- Ni$_2$AsO$_4$Cl (No. 141): r2SCAN meta-GGA V/N 13.3 Å³/atom
- potassium niobium telluride KNbTe$_2$ (No. 194), (0001) slab: r2SCAN meta-GGA γ$_{surf}$ 0.45 J/m^2
- U-Mo compound U$_2$Mo (No. 191), (10$\bar{1}$1) slab: DFT-LDA γ$_{surf}$ 2.51 J/m^2
- calcium gallium aluminum oxide Ca$_2$GaAlO$_5$ (No. 46): r2SCAN, of the electrons alone, at long wavelengths optical anisotropy Δn 0.026, refractive index 1.843
- potassium uranium sulfide KUS$_3$ (No. 140): r2SCAN meta-GGA bulk modulus B$_0$ 49 GPa
- scandium aluminum phosphide ScAl$_7$P$_8$ (No. 115): r2SCANh high-frequency dielectric constant ε$_∞$ 7.22, frequency of the lowest-lying optic mode at the zone centre 48 cm-1, highest Γ-point phonon frequency including LO–TO splitting 499 cm-1
- Re2GaGe2Si (P4mm): r2SCAN meta-GGA net magnetic moment μ 0.00 Bohr magnetons per atom
- brannerite-type magnesium metavanadate: r2SCAN+U calculated direct gap E$_g$^dir 3.03 eV